{"formula": "In4NAs3", "sg": "Amm2", "xc": "r2SCAN meta-GGA", "mean density of states in a window of roughly ±0.4 eV centred on EF [states/eV per atom]": 0.151}
{"formula": "Ti2Mo2S5Te3", "sg": "P3m1", "xc": "MS-PBEl", "mean density of states in a window of roughly ±0.4 eV centred on EF [states/eV per atom]": 0.412}
{"formula": "Yb5Cu2Cd", "sg": "I4/mcm", "case": "neutral Cd-on-Yb antisite (14-fold site), 32-atom cell", "xc": "HSE06 hybrid DFT", "remark": "doubtful", "mean density of states in a window of roughly ±0.4 eV centred on EF [states/eV per atom]": 0.513}
{"formula": "RuSn2", "sg": "I4/mcm", "case": "Zn_Sn center, 1 out of 16", "xc": "HSE06 hybrid DFT", "mean density of states in a window of roughly ±0.4 eV centred on EF [states/eV per atom]": 0.445}
{"formula": "HfAuIn", "sg": "P-6m2", "case": "Ge_In center, 1 out of 12", "xc": "GGA-PBEsol", "remark": "doubtful", "mean density of states in a window of roughly ±0.4 eV centred on EF [states/eV per atom]": 0.454}
{"formula": "Ti7C2N5", "sg": "R-3m", "xc": "HSE12", "mean density of states in a window of roughly ±0.4 eV centred on EF [states/eV per atom]": 0.257}
{"formula": "In2GaTe2Se", "sg": "C2", "case": "S_Se center, 1 out of 5", "xc": "r2SCAN meta-GGA", "mean density of states in a window of roughly ±0.4 eV centred on EF [states/eV per atom]": 0.376}
{"formula": "Sc3Si5", "sg": "P31m", "case": "Si_i^× center, 24-site supercell", "xc": "DFT-LDA", "remark": "doubtful: the average over energy may be far from the value at the Fermi level itself, and can even change the other way", "mean density of states in a window of roughly ±0.4 eV centred on EF [states/eV per atom]": 0.415}
{"formula": "Cu3AsS2Se2", "sg": "C2", "xc": "r2SCAN meta-GGA", "mean density of states in a window of roughly ±0.4 eV centred on EF [states/eV per atom]": 0.259}
{"formula": "A15 Mo3Ge", "sg": "Pm-3n", "case": "Zn_Ge center, 1 out of 8", "xc": "DFT-LDA", "mean density of states in a window of roughly ±0.4 eV centred on EF [states/eV per atom]": 0.501}
{"formula": "Y3Ag2Si4", "sg": "C2/m", "case": "Sb_Si center (next to 2 Ag and 1 Si), 1 out of 12", "xc": "HSE06 hybrid DFT", "mean density of states in a window of roughly ±0.4 eV centred on EF [states/eV per atom]": 0.286}
{"formula": "V6IrGe", "sg": "Pm-3", "case": "Al_Ge center, 1 out of 4", "xc": "optB88-vdW", "mean density of states in a window of roughly ±0.4 eV centred on EF [states/eV per atom]": 1.053}
{"formula": "Ba4BiSe2", "sg": "I41/amd", "case": "neutral Bi interstitial, 28-atom cell", "xc": "r2SCAN meta-GGA", "mean density of states in a window of roughly ±0.4 eV centred on EF [states/eV per atom]": 0.451}
{"formula": "Nb3MoS7Se", "sg": "R3m", "case": "neutral Nb vacancy (site 3 of 3), 36-atom cell", "xc": "GAM", "mean density of states in a window of roughly ±0.4 eV centred on EF [states/eV per atom]": 0.481}
{"formula": "Pd2AuAgSn4", "sg": "P-3m1", "case": "neutral C interstitial, 32-atom cell", "xc": "HSE06 hybrid DFT", "mean density of states in a window of roughly ±0.4 eV centred on EF [states/eV per atom]": 0.322}
{"formula": "NbWB", "sg": "P21/m", "xc": "GGA-PBEsol", "mean density of states in a window of roughly ±0.4 eV centred on EF [states/eV per atom]": 0.312}
{"formula": "TaPd7", "sg": "C2/m", "case": "Va_Pd^× center (next to 12 Pd), 32-site supercell", "xc": "HSE06 hybrid DFT", "mean density of states in a window of roughly ±0.4 eV centred on EF [states/eV per atom]": 0.316}
{"formula": "NiAgS4", "sg": "P2/c", "case": "Va_Ag^× center, 24-site supercell", "xc": "HSE06 hybrid DFT", "mean density of states in a window of roughly ±0.4 eV centred on EF [states/eV per atom]": 0.432}
{"formula": "FeSi", "sg": "Pm-3m", "case": "In_Si center, 1 out of 16", "xc": "WC", "remark": "doubtful: the average over energy may be far from the value at the Fermi level itself, and can even change the other way", "mean density of states in a window of roughly ±0.4 eV centred on EF [states/eV per atom]": 0.321}
{"formula": "Pt3Al", "sg": "Pm-3m", "case": "Cd_Al center, 1 out of 8", "xc": "r2SCAN meta-GGA", "mean density of states in a window of roughly ±0.4 eV centred on EF [states/eV per atom]": 0.618}
{"formula": "Pd3NiSi4", "sg": "Pm", "xc": "rev-vdW-DF2", "mean density of states in a window of roughly ±0.4 eV centred on EF [states/eV per atom]": 0.298}
{"formula": "In4Ga3AlSe8", "sg": "P-42m", "case": "Hg_In center, 1 out of 8", "xc": "HSE06 hybrid DFT", "mean density of states in a window of roughly ±0.4 eV centred on EF [states/eV per atom]": 0.160}
{"formula": "Ge5Si4C", "sg": "Imm2", "case": "neutral Si vacancy (site 2 of 4), 50-atom cell", "xc": "DFT-LDA", "mean density of states in a window of roughly ±0.4 eV centred on EF [states/eV per atom]": 0.111}
{"formula": "TlTe", "sg": "C2/c", "xc": "r2SCAN+SOC", "remark": "doubtful", "mean density of states in a window of roughly ±0.4 eV centred on EF [states/eV per atom]": 0.297}
{"formula": "Mg4PdAg2Sn", "sg": "R-3m", "case": "Va_Ag^× center, 32-site supercell", "xc": "HSE06 hybrid DFT", "mean density of states in a window of roughly ±0.4 eV centred on EF [states/eV per atom]": 0.249}
{"formula": "Ag2CuSnSe4", "sg": "I-4", "case": "Fe_Cu center, 1 out of 4", "xc": "r2SCAN meta-GGA", "mean density of states in a window of roughly ±0.4 eV centred on EF [states/eV per atom]": 0.441, "spin polarization ratio near the Fermi energy [%]": 3.70, "total magnetization of the cell [Bohr magnetons]": 4.306, "largest local magnetic moment (spin contribution) [Bohr magnetons]": 3.611}
{"formula": "Ag2CuAl2", "sg": "R-3m", "xc": "DFT-LDA", "mean density of states in a window of roughly ±0.4 eV centred on EF [states/eV per atom]": 0.307}
{"formula": "SrPtGa", "sg": "P-6m2", "case": "Cd_Ga center, 1 out of 8", "xc": "mBEEF", "mean density of states in a window of roughly ±0.4 eV centred on EF [states/eV per atom]": 0.556}
{"formula": "Rb2TcF6", "sg": "P-3m1", "case": "Rb_i^× center, 27-site supercell", "xc": "r2SCAN meta-GGA", "remark": "doubtful: the average over energy may be far from the value at the Fermi level itself, and can even change the other way", "mean density of states in a window of roughly ±0.4 eV centred on EF [states/eV per atom]": 0.897}
{"formula": "Zr3NbAl12", "sg": "P4mm", "xc": "HSE06 hybrid DFT", "mean density of states in a window of roughly ±0.4 eV centred on EF [states/eV per atom]": 0.246}
{"formula": "VPdS2", "sg": "P-6m2", "case": "Va_V^× center, 36-site supercell", "xc": "vdW-DF2", "mean density of states in a window of roughly ±0.4 eV centred on EF [states/eV per atom]": 0.584}
{"formula": "NbSn2S6", "case": "S_Sn^× center in a sheet, 27-site supercell", "xc": "GGA-PBEsol", "mean density of states in a window of roughly ±0.4 eV centred on EF [states/eV per atom]": 0.286}